Computed values

With DFT-r2SCAN, we obtain for tetragonal Sc2Ni9Al (No. 123) a Sc magnetic moment of -0.08 μ_B and an Al magnetic moment of -0.03 μ_B.

With DFT-r2SCAN, we obtain for tetragonal Fe2TiAl (No. 123) a Fe magnetic moment of 2.08 μ_B, a Ti magnetic moment of -0.85 μ_B and an Al magnetic moment of -0.10 μ_B.

With DFT-r2SCAN, we obtain for cubic Laves phase NpRu2 a Np magnetic moment of 3.54 μ_B and a Ru magnetic moment of -0.81 μ_B.

Calculations on rhombohedral KEuS2 (No. 166) with r2SCAN+rVV10 yield a Eu magnetic moment of 6.31 μ_B and a S magnetic moment of -0.18 μ_B.